Computed values

ruthenium diselenide (space group Pa-3) was studied in DFT (PBEsol) (remark: without LO-TO splitting), where its maximum zone-center phonon frequency (no LO-TO splitting) equals 284 cm^-1.